We ran r²SCAN+rVV10 on Pca2₁ HfO2 with 6.25% Er on cation sites, compensated by vacancies on 1.56% of O sites ((001) film, equibiaxial strain 0%, one SQS realization, cell contents Hf30Er2O63) (remark: not checked against measurements; 4f levels left out) and found that its theoretical electronic band gap (counting any defect levels) is 3.81 eV. We ran HSE06 on r²SCAN+rVV10 geometries on the 4-formula-unit SrTiO3 perovskite supercell with 1 La substituted for Sr and 1 Al for Ti (coherent epitaxial (001) film on SrRuO3, most stable of the arrangements tested, P1 structure) (remark: not checked against measurements; for one orientation of the dopants) and found that its theoretical electronic band gap is 3.45 eV.